DFT results

rev-vdW-DF2 run on hexagonal Ru(10-15) slab [P63/mmc], outer planes as cut: Ru/Ru/Ru/Ru at depths of 0.0/0.1/0.8/0.9 Å (remark: not checked against measurements) finished: work function φ = 4.85 eV [experiment: Ru (hcp, P63/mmc): work function 4.71 eV (298 K)]